Cl atom transfer from adsorbed Al(CH3)2ClF to the Al-terminated RuAl(100) surface, leaving Al(CH3)2F* by harmonic transition-state theory on r2SCAN+rVV10//rev-vdW-DF2 (remark: the same calculation in rev-vdW-DF2 missed its lab check on barriers) => log10 of the forward rate constant in s⁻¹ (200 °C) 10.7, log10 of the forward rate constant in s⁻¹ (300 °C) 10.8, log10 of the forward rate constant in s⁻¹ (400 °C) 10.9, log10 of the backward rate constant in s⁻¹ (300 °C, per site at unit coverages) 11.2
the reaction Zn(C2H5)2* + IrCl(CO)3* → Zn(C2H5)2Cl* + Ir(CO)3* on Ir(111) by rev-vdW-DF2 (remark: a reactant or product has no intact minimum; further bonds break past the saddle) => Ir-Cl distance in the transition state (breaking bond) 2.78 Å, Zn-Cl distance in the transition state (forming bond) 3.09 Å, magnitude of the transition state's imaginary frequency (rigid slab) 17 cm-1, net Bader charge on the adsorbate in the transition state -0.22 e, zero-point correction to the forward barrier 0.00 eV
the gas-phase dissociative ionization e⁻ + Ta(NtBu)(NMe2) → Ta(NtBu) + NMe2⁺ + 2 e⁻ by r2SCAN-D4//ωB97X-D3(BJ) (remark: not checked against measurements; a ground state's spin is unsure; the ion is taken intact, though it has a lower isomer) => thermochemical threshold energy at 0 K 12.36 eV
bare Si(100), with buckled dimers (p(2×2)) versus amorphous Si2N2O with 1.7 NH2, 3.4 OH and 3.4 NH per nm², initial uptake of B2H6 with no inhibitor, under 10 Pa of precursor by transition-state theory on r2SCAN+rVV10 (no better than guessing on published processes) (remark: this method missed its lab check on sticking probabilities; first steps on ideal surfaces, not a film's selectivity; one patch of a glass that a learned potential made; the limits are for a further step that takes 1 s or no time; the slab has a lower form; this approach missed its lab check on selectivity; uptake on Si2N2O may be too low; uptake on bare Si may be too low) => lower limit of log10 of the uptake rate on bare Si over that on Si2N2O (500 °C) 3.1, lower limit of log10 of the uptake rate on bare Si over that on Si2N2O (600 °C) 1.3, upper limit of log10 of the uptake rate on bare Si over that on Si2N2O (500 °C) 5.2, upper limit of log10 of the uptake rate on bare Si over that on Si2N2O (600 °C) 4.6